Computed values

PBEsol on rescaled r2SCAN geometries predicts that (111) cleavage with In replacing Si atoms at the fracture plane in cobalt disilicide (CoSi2) (space group No. 225) (fluorite-type structure, 2.05 In per nm² or 1 per 4 primitive cells of the plane, neutral cell, cut between atomic planes 1.53 Å apart, with Si outermost on both sides) (remark: not checked against measurements) has a change in rigid work of separation per In atom relative to the pure crystal of -0.99 eV, a critical stress σ_c for rigid cleavage, estimated at the r²SCAN peak-stress opening of 25.5 GPa and a relative change in maximum cleavage stress with respect to the pristine crystal, estimated at the separation where the r²SCAN traction peaks of -12.5 %.